- CaCdSn4Cu2O8 in I4mm: DFT (LDA) volume 14 Å³ per atom